Simulation summary

ScAuGe [P63mc, #186] by r2SCAN meta-GGA => magnetic moment 0.00 μ_B/atom
VRu3 [R-3m] by r2SCAN meta-GGA (remark: the magnetic order is undecided) => magnetic moment 0.16 μ_B/atom
Pt2Nb4N3 [P-3m1] by r2SCAN meta-GGA => magnetic moment 0.00 μ_B/atom
Tl2Zr4N3 [R-3m, #166] by r2SCAN meta-GGA => magnetic moment 0.00 μ_B/atom
UCoC2 [P4/nmm, #129] by r2SCAN meta-GGA => magnetic moment 0.00 μ_B/atom
Ca3SiO5 [I4/m, #87] by r2SCAN meta-GGA => magnetic moment 0.00 μ_B/atom
HgZn3O4 [Pmn21] by HSE06 hybrid DFT => magnetic moment 0.00 μ_B/atom
Pb4TeBr6 [Imm2, #44] by r²SCAN+rVV10 => magnetic moment 0.00 μ_B/atom
TlBi4In6SbS18 [Pm, #6] by HSE06+D3 => magnetic moment 0.00 μ_B/atom
Tm3Ni6Al2 [Im-3m, #229] by r2SCAN meta-GGA (remark: 4f moments left out) => magnetic moment 0.00 μ_B/atom
Sc3Zr2ZnSb3 [P63/mcm, #193] by r²SCAN+rVV10 (remark: the magnetic order is undecided) => magnetic moment 0.08 μ_B/atom
Ni7Si [P4/mmm, #123] by r2SCAN meta-GGA (remark: the magnetic order is undecided) => magnetic moment 0.43 μ_B/atom
Cs2Ba2SrO4 [P3m1] by r²SCAN+rVV10 => magnetic moment 0.00 μ_B/atom
MnAl2Ge [Cmcm] by r2SCAN meta-GGA => magnetic moment 0.00 μ_B/atom
Cs3InNb4W4O24 [P1, #1] by r²SCAN+U => magnetic moment 0.00 μ_B/atom
Cu29Be3Ge4 [C2/m, #12] by r2SCAN meta-GGA => magnetic moment 0.00 μ_B/atom